Simulation summary

diamond cubic Si in Fd3̄m, germanium-carbon pair (Ge_Si–Cᵢ), charge +1, spin 1/2, about Cs symmetry, nucleus: Si with 1 C at 1.85 Å, 2 Si at 2.34 Å and 1 Ge at 2.50 Å, 1.85 Å from the atom with the most spin
functional: r²SCAN on HSE06 geometries
remark: sensitive to the k-mesh
net spin on the atom (in its Voronoi cell): 0.007 electrons

4H-SiC in P63mc, Fe on Si's site, 4H polytype, charge -1, spin 5/2, on the hexagonal site of Si, about C3v symmetry, nucleus: C with 3 Si at 1.84 to 1.85 Å and 1 Fe at 2.01 Å, 2.01 Å from the atom with the most spin, mean of 3 alike
functional: r²SCAN on HSE06 geometries
net spin on the atom (in its Voronoi cell): 0.166 electrons

β-Si3N4 in P63/m, B on Si's site, charge 0, spin 1/2, about Cs symmetry, nucleus: Si with 4 N at 1.73 to 1.76 Å, 3.25 Å from the atom with the most spin, mean of 2 alike
functional: HSE06
net spin on the atom (in its Voronoi cell): 0.000 electrons
net p spin on the atom (in its PAW sphere): -0.001 electrons
net d spin on the atom (in its PAW sphere): 0.001 electrons

monoclinic HfO₂ in P2₁/c, nitrogen-on-oxygen substitution (NO), charge 0, spin 1/2, on the O site with 3 Hf at a mean 2.08 Å, about C1 symmetry, nucleus: Hf with 6 O at 2.05 to 2.27 Å and 1 N at 2.11 Å, 2.11 Å from the atom with the most spin
functional: HSE06
remark: this charge is never the stable one
net spin on the atom (in its Voronoi cell): 0.006 electrons
net s spin on the atom (in its PAW sphere): -0.001 electrons
net d spin on the atom (in its PAW sphere): 0.001 electrons